Ge(111) capped by a monolayer of F, one on each topmost Ge, etch step (*Ge)3GeF + MeOH(g) → (*Ge)3Ge(OCH3) + HF(g) (MeOH replacing F), A = 1.25 nm² per surface cell by r²SCAN+rVV10 → germanium-oxygen distance in the transition-state geometry, for the bond that forms 1.96 angstrom, fluorine-hydrogen distance in the transition-state geometry, for the bond that forms 1.56 angstrom, oxygen-hydrogen distance in the transition-state geometry, for the bond that breaks 1.00 angstrom, germanium-fluorine distance in the transition-state geometry, for the bond that breaks 2.25 angstrom, ν<sub>imag</sub> of the transition state (lower bound) 104 1/cm